| Formula | System | Theory | Nearest-neighbour Nb–As distance, charge state +2 [angstrom] | off-center displacement of Nb (charge state +2) [angstrom] | Nearest-neighbour Nb–B distance, charge state +1 [angstrom] | off-center displacement of Nb (charge state +1) [angstrom] | Nearest-neighbour Nb–B distance, charge state -1 [angstrom] | off-center displacement of Nb (charge state -1) [angstrom] |
|---|---|---|---|---|---|---|---|---|
| zinc-blende BAs | point defect Nb(B) | r2SCAN meta-GGA | 2.34 | 0.97 | 2.17 | 1.97 | 2.13 | 2.00 |